Computed values

MoIrNiZn in #119 by DFT-r2SCAN => ρ$_{0λ}$ within the basal plane 9.322 10⁻¹⁶ Ω m², (ρλ)_c 16.27 10⁻¹⁶ Ω m²
KGdTe2 in R-3m, +0.8% uniaxial strain along [0001] by r2SCAN+SOC => maximum spin magnetic moment on a single atom 6.782 Bohr magnetons, largest orbital moment magnitude on any atom 0.010 Bohr magnetons
Y3Co2Ga in P4/mmm, -2.25% biaxial strain in the (001) plane by SevenNet-l3i5 (machine-learned potential) (remark: without LO-TO splitting) => maximum zone-center phonon frequency (no LO-TO splitting) 190 cm^-1
ordered Cs$_{0.5}$Rb$_{0.5}$CdBi in #99 by HISS+SOC => cell volume per atom 38 Å3/atom
InGaSSe$_2$ in #160 by rVV10 => formation enthalpy -0.6 eV per atom
InAsS in #11, +0.8% [100] uniaxial strain by BEEF-vdW => lowest ω$_{opt}$(Γ) (< 0 if imaginary) 43.61 cm^-1
lithium aluminum disulfide in #166 by DFT-r2SCAN => CBM effective mass 0.51 m_e
niobium gallium carbide MAX phase, -1.5% (0001) biaxial strain by DFT-HSE06 => cell volume per atom 14 Å3/atom
LaYPt$_2$ in #38 by WC (remark: doubtful: it includes the strain energy of another functional's geometry) => formation enthalpy -1.2 eV per atom
rock-salt HfN in Fm-3m, -0.8% uniaxial strain along [111] by DFT-PBEsol => electrical resistivity at 300 K 11 micro-ohm cm; vs expt.: unstrained HfN (Fm-3m): resistivity 32 μΩ cm (300 K)
MnCo$_3$B$_2$ in #42 by r2SCAN+rVV10 => cell volume per atom 9 Å3/atom
Nb$_3$VC$_2$N$_2$ in #25 by HSE12+SOC => theoretical VBM–CBM gap 0.0 eV
CaPtN in P42/mmc by DFT-PBEsol => C33 119.3 GPa, C44 34.25 GPa, isotropically averaged Drude plasma energy 4.856 eV, Drude plasma frequency for light polarized in the basal plane 5.903 eV, orientationally averaged ρλ figure of merit 14.63 10⁻¹⁶ Ω m², ρ$_{0λ}$ within the basal plane 9.964 10⁻¹⁶ Ω m²
ZrMoGe$_2$Si$_2$ in #12 by DFT-PBEsol => electronic density of states near the Fermi level (within about 0.2 eV) 0.316 states/eV per atom, modulus of rigidity (Hill average) 110.6 GPa, E$_{Hill}$ 266.0 GPa, isotropically averaged Drude plasma energy 4.737 eV, orientationally averaged ρλ figure of merit 15.27 10⁻¹⁶ Ω m², ν$_{VRH}$ 0.202
ZrTeSeCl2 in Cm by DFT-r2SCAN (remark: doubtful: it includes the strain energy of another functional's geometry) => formation enthalpy -1.4 eV per atom
Mg$_4$CoNiO$_6$ in #12 by MACE-MPA-0 (machine-learned potential) => transverse sound velocity v$_t$ of the polycrystalline aggregate 4.781 km s⁻¹, Debye temperature derived from elastic moduli 739.3 K
Ru$_7$Al in #225 by rMS-RPBEl (remark: doubtful) => electronic density of states near the Fermi level (within about 0.2 eV) 1.134 states/eV per atom
ordered Na$_{0.5}$Li$_{0.5}$TaS$_2$ in #164 by DFT-PBEsol => bulk modulus B 89 GPa
Ti3WRu4 in Pmmm by DFT-PBEsol => electronic density of states near the Fermi level (within about 0.2 eV) 0.882 states/eV per atom, modulus of rigidity (Hill average) 90.83 GPa, E$_{Hill}$ 243.5 GPa, ν$_{VRH}$ 0.341, speed of sound (longitudinal, polycrystalline) 5.942 km s⁻¹, transverse sound velocity v$_t$ of the polycrystalline aggregate 2.921 km s⁻¹
Nb$_2$TiMo in #225 by DFT-HSE06 => cell volume per atom 17 Å3/atom
Ba$_2$ZnF$_6$ in #164 by SevenNet-0+D3(BJ) (machine-learned potential) => bulk modulus B 73 GPa
La2Mn2O3S2 in I4/mmm, on the lattice of La2Fe2O3S2 by DFT-r2SCAN => lowest ω$_{opt}$(Γ) (< 0 if imaginary) 40.97 cm^-1
AsOF in #33, +1% [001] uniaxial strain by r2SCAN+D3(BJ) => cell volume per atom 17 Å3/atom
Ca$_2$PtAu$_5$Al$_4$ in #65 by PET-OMAD-S (machine-learned potential) => formation enthalpy -0.6 eV per atom
Na$_4$RaP$_2$ in #166 by PET-MAD-S 1.6 (machine-learned potential) => lowest ω$_{opt}$(Γ) (< 0 if imaginary) 39.49 cm^-1
WNb$_3$C$_4$ in #187 by DFT-PBEsol => cell volume per atom 11 Å3/atom
LiCa$_2$SbO in #123 by PBEsol+D3 => formation enthalpy -2.0 eV per atom
BaGa5 in P6/mmm by DFT-PBEsol => lowest ω$_{opt}$(Γ) (< 0 if imaginary) 61.79 cm^-1, basal-plane ρ$_e$-ph at 300 K 28.27 micro-ohm cm, phonon-limited electrical resistivity ρ$_c$ at 300 K 134.3 micro-ohm cm, electron-phonon coupling constant λ 1.362, mean free path l$_e$ of conduction electrons at 300 K 3.266 nm
Bi2S2Se in R-3m, +1.6% uniaxial strain along [1-100] by rVV10 => strain energy per atom 1.343 meV atom⁻¹, uniaxial stress σ (positive in tension) 0.980 GPa
molybdenum diarsenide in #194, cell parameters taken from CrAs$_2$ by HSE12s (remark: without LO-TO splitting) => maximum zone-center phonon frequency (no LO-TO splitting) 471 cm^-1
MnPdNi$_2$ in #123 by r2SCAN+rVV10 => cell volume per atom 12 Å3/atom
ordered In$_{0.375}$Ga$_{0.625}$Se$_{0.625}$S$_{0.375}$ in #156, at a pressure of 2 GPa by LAK => theoretical VBM–CBM gap 1.5 eV